Relaxed structures from a DFT study of CH2C(C)CH adsorbed on Al/Ru-terminated RuAl(110)

They can include metastable forms and reference structures, such as a clean host or a free molecule. Learned potentials proposed many of the starting structures, and made any amorphous part.

A slab (Al32C4H3Ru32), relaxed in rev-vdW-DF2 with the first 32 atoms held:
71
Lattice="10.3674 0 0 -3.4558 9.7744 0 0 0 22.5" pbc="T T F"
Ru 0.864 1.222 6
Al 3.456 1.222 6
Ru 6.048 1.222 6
Al 8.639 1.222 6
Al 0 3.665 6
Ru 2.592 3.665 6
Al 5.184 3.665 6
Ru 7.776 3.665 6
Ru -0.864 6.109 6
Al 1.728 6.109 6
Ru 4.32 6.109 6
Al 6.912 6.109 6
Al -1.728 8.553 6
Ru 0.864 8.553 6
Al 3.456 8.553 6
Ru 6.048 8.553 6
Al 0 0 8.116
Ru 2.592 0 8.116
Al 5.184 0 8.116
Ru 7.776 0 8.116
Ru -0.864 2.444 8.116
Al 1.728 2.444 8.116
Ru 4.32 2.444 8.116
Al 6.912 2.444 8.116
Al -1.728 4.887 8.116
Ru 0.864 4.887 8.116
Al 3.456 4.887 8.116
Ru 6.048 4.887 8.116
Ru -2.592 7.331 8.116
Al 0 7.331 8.116
Ru 2.592 7.331 8.116
Al 5.184 7.331 8.116
Ru 0.862 1.231 10.225
Al 3.466 1.242 10.237
Ru 6.067 1.203 10.231
Al 8.651 1.236 10.219
Al 5.156 3.649 10.223
Al 0.005 3.669 10.185
Ru 2.586 3.664 10.223
Ru 7.788 3.691 10.182
Ru -0.863 6.105 10.201
Al 1.725 6.106 10.236
Ru 4.319 6.094 10.197
Al 6.91 6.136 10.219
Al -1.738 8.545 10.215
Ru 0.852 8.548 10.191
Al 3.446 8.526 10.223
Ru 6.017 8.581 10.231
Al 6.875 2.595 12.173
Al 1.765 2.405 12.34
Ru 0.808 4.799 12.304
Al 3.401 4.845 12.337
Ru 5.987 4.929 12.288
Al 8.601 4.915 12.335
Ru -2.57 7.332 12.321
Al 0.024 7.286 12.343
Ru 2.597 7.288 12.319
Al 5.207 7.299 12.335
Al 1.74 9.703 12.277
Al -3.38 9.754 12.3
Ru -0.833 9.75 12.292
Ru 9.424 2.438 12.438
Ru 4.44 2.384 12.51
Ru 4.364 9.68 12.47
C 8.17 1.578 13.583
C 5.62 1.634 13.944
C 6.964 1.003 14.163
C 3.727 9.444 14.636
H 5.082 1.804 14.898
H 2.862 8.839 14.925
H 4.66 9.214 15.152

A slab (Al32C4H3Ru32), relaxed in rev-vdW-DF2 with the first 32 atoms held:
71
Lattice="10.3674 0 0 -3.4558 9.7744 0 0 0 22.5" pbc="T T F"
Ru 0.864 1.222 6
Al 3.456 1.222 6
Ru 6.048 1.222 6
Al 8.639 1.222 6
Al 0 3.665 6
Ru 2.592 3.665 6
Al 5.184 3.665 6
Ru 7.776 3.665 6
Ru -0.864 6.109 6
Al 1.728 6.109 6
Ru 4.32 6.109 6
Al 6.912 6.109 6
Al -1.728 8.553 6
Ru 0.864 8.553 6
Al 3.456 8.553 6
Ru 6.048 8.553 6
Al 0 0 8.116
Ru 2.592 0 8.116
Al 5.184 0 8.116
Ru 7.776 0 8.116
Ru -0.864 2.444 8.116
Al 1.728 2.444 8.116
Ru 4.32 2.444 8.116
Al 6.912 2.444 8.116
Al -1.728 4.887 8.116
Ru 0.864 4.887 8.116
Al 3.456 4.887 8.116
Ru 6.048 4.887 8.116
Ru -2.592 7.331 8.116
Al 0 7.331 8.116
Ru 2.592 7.331 8.116
Al 5.184 7.331 8.116
Ru 0.888 1.199 10.244
Al 3.48 1.24 10.226
Ru 6.061 1.222 10.2
Al 8.652 1.234 10.222
Al 0.006 3.655 10.234
Ru 2.606 3.683 10.174
Al 5.2 3.668 10.236
Ru 7.798 3.652 10.236
Ru -0.868 6.11 10.223
Al 1.729 6.119 10.22
Ru 4.323 6.11 10.198
Al 6.916 6.096 10.205
Al -1.742 8.529 10.236
Al 3.43 8.544 10.22
Ru 6.02 8.528 10.162
Ru 0.829 8.575 10.222
Al 1.846 2.524 12.234
Al 6.779 9.645 12.189
Ru 7.72 0.025 12.292
Ru 4.382 2.437 12.322
Al 6.956 2.483 12.349
Al -1.699 4.876 12.339
Ru 0.872 4.901 12.307
Al 3.496 4.869 12.334
Ru 6.096 4.94 12.311
Al 0.048 7.316 12.292
Ru 2.613 7.304 12.314
Al 5.168 7.339 12.332
Al 1.744 9.749 12.331
Ru -2.601 7.399 12.431
Ru 2.668 0.012 12.53
Ru -0.707 2.333 12.527
C 0.442 1.391 13.646
C -2.123 8.759 13.885
C 1.377 0.442 14.192
C 2.708 0.818 14.622
H -1.742 8.139 14.719
H 2.923 1.873 14.821
H 3.249 0.11 15.255

A slab (Al32C4H3Ru32), relaxed in rev-vdW-DF2 with the first 32 atoms held:
71
Lattice="10.3674 0 0 -3.4558 9.7744 0 0 0 22.5" pbc="T T F"
Ru 0.864 1.222 6
Al 3.456 1.222 6
Ru 6.048 1.222 6
Al 8.639 1.222 6
Al 0 3.665 6
Ru 2.592 3.665 6
Al 5.184 3.665 6
Ru 7.776 3.665 6
Ru -0.864 6.109 6
Al 1.728 6.109 6
Ru 4.32 6.109 6
Al 6.912 6.109 6
Al -1.728 8.553 6
Ru 0.864 8.553 6
Al 3.456 8.553 6
Ru 6.048 8.553 6
Al 0 0 8.116
Ru 2.592 0 8.116
Al 5.184 0 8.116
Ru 7.776 0 8.116
Ru -0.864 2.444 8.116
Al 1.728 2.444 8.116
Ru 4.32 2.444 8.116
Al 6.912 2.444 8.116
Al -1.728 4.887 8.116
Ru 0.864 4.887 8.116
Al 3.456 4.887 8.116
Ru 6.048 4.887 8.116
Ru -2.592 7.331 8.116
Al 0 7.331 8.116
Ru 2.592 7.331 8.116
Al 5.184 7.331 8.116
Ru 0.868 1.232 10.225
Al 3.439 1.232 10.247
Ru 6.062 1.23 10.198
Al 8.646 1.227 10.248
Al -0.007 3.672 10.225
Ru 2.593 3.652 10.214
Al 5.183 3.675 10.197
Ru 7.782 3.681 10.184
Ru -0.864 6.121 10.211
Al 1.725 6.076 10.171
Ru 4.319 6.116 10.227
Al 6.92 6.128 10.228
Ru 0.842 8.505 10.156
Al 3.467 8.543 10.222
Al -1.738 8.579 10.25
Ru 6.02 8.576 10.254
Al 1.657 9.708 12.036
Ru -0.841 2.46 12.325
Al 1.739 2.475 12.323
Al 6.968 2.481 12.266
Ru 0.884 4.925 12.288
Al 3.458 4.851 12.349
Ru 6.032 4.861 12.299
Al 8.631 4.907 12.345
Al 5.243 7.306 12.329
Ru -2.568 7.369 12.326
Al 0.007 0.024 12.363
Ru 2.673 0.042 12.448
Ru 4.399 2.464 12.411
Al -0.002 7.343 12.362
Ru 2.592 7.29 12.381
Ru 7.675 0.016 12.58
C 2.814 8.682 13.635
C 4.601 0.903 13.759
C 5.966 0.228 14.117
C 7.105 0.917 14.635
H 3.964 0.949 14.658
H 7.013 1.982 14.871
H 7.812 0.359 15.253

A slab (Al32C4H3Ru32), relaxed in rev-vdW-DF2 with the first 32 atoms held:
71
Lattice="10.3674 0 0 -3.4558 9.7744 0 0 0 22.5" pbc="T T F"
Ru 0.864 1.222 6
Al 3.456 1.222 6
Ru 6.048 1.222 6
Al 8.639 1.222 6
Al 0 3.665 6
Ru 2.592 3.665 6
Al 5.184 3.665 6
Ru 7.776 3.665 6
Ru -0.864 6.109 6
Al 1.728 6.109 6
Ru 4.32 6.109 6
Al 6.912 6.109 6
Al -1.728 8.553 6
Ru 0.864 8.553 6
Al 3.456 8.553 6
Ru 6.048 8.553 6
Al 0 0 8.116
Ru 2.592 0 8.116
Al 5.184 0 8.116
Ru 7.776 0 8.116
Ru -0.864 2.444 8.116
Al 1.728 2.444 8.116
Ru 4.32 2.444 8.116
Al 6.912 2.444 8.116
Al -1.728 4.887 8.116
Ru 0.864 4.887 8.116
Al 3.456 4.887 8.116
Ru 6.048 4.887 8.116
Ru -2.592 7.331 8.116
Al 0 7.331 8.116
Ru 2.592 7.331 8.116
Al 5.184 7.331 8.116
Ru 0.877 1.228 10.197
Ru 6.072 1.21 10.231
Al 8.661 1.24 10.223
Al 3.462 1.254 10.222
Al 5.168 3.65 10.237
Al 0.002 3.67 10.235
Ru 2.591 3.672 10.223
Ru 7.776 3.678 10.191
Ru -0.86 6.11 10.201
Al 1.726 6.104 10.185
Ru 4.31 6.108 10.225
Al 6.915 6.121 10.215
Al -1.754 8.546 10.219
Ru 0.843 8.533 10.183
Al 3.445 8.537 10.219
Ru 6.01 8.572 10.231
Al 1.57 9.761 12.174
Ru 2.531 0.045 12.288
Ru -0.822 2.454 12.318
Al 1.749 2.51 12.337
Al 6.982 2.458 12.277
Al -1.678 4.88 12.344
Al 3.503 4.867 12.34
Ru 6.08 4.868 12.292
Ru 0.928 4.97 12.304
Al 5.227 7.267 12.3
Ru 7.781 7.31 12.321
Al -0.04 7.358 12.335
Al -3.418 9.764 12.334
Ru 2.57 7.411 12.438
Ru 4.415 2.353 12.509
Ru 4.424 9.766 12.471
C 2.96 8.881 13.583
C 5.522 1.497 13.943
C 6.561 0.435 14.163
C 7.89 0.668 14.638
H 8.176 1.684 14.929
H 5.191 1.955 14.896
H 4.96 9.637 15.153

A slab (Al32C4H3Ru32), relaxed in rev-vdW-DF2 with the first 32 atoms held:
71
Lattice="10.3674 0 0 -3.4558 9.7744 0 0 0 22.5" pbc="T T F"
Ru 0.864 1.222 6
Al 3.456 1.222 6
Ru 6.048 1.222 6
Al 8.639 1.222 6
Al 0 3.665 6
Ru 2.592 3.665 6
Al 5.184 3.665 6
Ru 7.776 3.665 6
Ru -0.864 6.109 6
Al 1.728 6.109 6
Ru 4.32 6.109 6
Al 6.912 6.109 6
Al -1.728 8.553 6
Ru 0.864 8.553 6
Al 3.456 8.553 6
Ru 6.048 8.553 6
Al 0 0 8.116
Ru 2.592 0 8.116
Al 5.184 0 8.116
Ru 7.776 0 8.116
Ru -0.864 2.444 8.116
Al 1.728 2.444 8.116
Ru 4.32 2.444 8.116
Al 6.912 2.444 8.116
Al -1.728 4.887 8.116
Ru 0.864 4.887 8.116
Al 3.456 4.887 8.116
Ru 6.048 4.887 8.116
Ru -2.592 7.331 8.116
Al 0 7.331 8.116
Ru 2.592 7.331 8.116
Al 5.184 7.331 8.116
Ru 0.861 1.232 10.232
Al 3.454 1.213 10.221
Ru 6.039 1.227 10.206
Al 8.627 1.203 10.203
Ru 2.611 3.649 10.216
Ru 7.788 3.644 10.2
Al 0.029 3.69 10.224
Ru -0.914 6.129 10.24
Al 1.719 6.065 10.231
Ru 4.304 6.107 10.219
Al 6.869 6.056 10.185
Ru 6.078 8.536 10.215
Al -1.687 8.611 10.184
Ru 0.889 8.553 10.197
Al 3.473 8.566 10.207
Al 5.201 3.679 10.251
Al 0.134 7.297 12.219
Ru 7.749 0.025 12.311
Al 10.307 0.044 12.316
Ru -0.851 2.417 12.281
Ru 4.309 2.411 12.313
Al 6.891 2.453 12.346
Al 8.662 4.769 12.311
Al 3.496 4.858 12.342
Ru 2.646 7.32 12.285
Al 5.141 7.374 12.305
Ru 7.687 7.405 12.275
Al 1.743 2.433 12.355
Ru 0.845 4.9 12.408
Ru 6.145 4.958 12.42
Al 1.716 9.767 12.352
Ru -0.892 9.643 12.493
C -1.415 8.137 13.655
C 7.68 6.015 13.814
C -1.395 6.756 14.056
C -0.072 6.056 14.193
H 6.974 6.027 14.658
H 0.653 6.722 14.685
H -0.157 5.118 14.761
